- BaTi2HfO6 in Pmn21, Y incorporated on the Ba sublattice, 1 in 4: DFT-HSE06 calculated widest band gap in the vicinity of the Fermi level 1.510 eV, calculated occupied-unoccupied gap 0.211 eV, total spin magnetic moment of the cell 9 μ_B, largest on-site spin moment 0.846 μ_B
- ordered Mg0.8Zn0.2Se(11-20) slab in R3m, 8.3 Å film: DFT (LDA) (remark: doubtful: it includes the strain energy of another functional's geometry) surface energy γ 0.6 J/m²
- BaFeRhP2 in I-4m2: DFT-r2SCAN length of lattice vector a 3.874 Å, lattice parameter c 12.60 Å, mass density 6.290 g/cm³, mean distance to the closest neighbouring atom 2.489 Å, mean interatomic distance between barium and its 22 nearest neighbouring atoms 3.669 Å
- ordered CdS0.2Se0.2Te0.6(11-20) slab in R3m, 8.9 Å film: DFT-r2SCAN surface energy γ 0.3 J/m²
- CdGa2SnO6 in C2/c, In incorporated on the Sn sublattice, 1 in 4: DFT-r2SCAN length of lattice vector a 10.84 Å, lattice parameter b 9.240 Å, lattice parameter c 5.956 Å, average bond length at the dopant site (6 nearest neighbors) 2.173 Å, relative change in volume per atom 0.267 %
- Mg3PtAl3Ge2 in P-62m: optB88-vdW density of states within about 0.2 eV of the Fermi energy 0.206 states/eV per atom
- SrBi2O6 in P-31m: r2SCAN+SOC calculated widest band gap in the vicinity of the Fermi level 1.814 eV, calculated occupied-unoccupied gap 1.814 eV [lab value: band gap 1.93 eV (PbSb2O6 type)]
- dititanium carbide in P-3m1, neutral C self-interstitial, 27-atom cell: rMS-RPBEl density of states within about 0.4 eV of the Fermi energy 0.662 states/eV per atom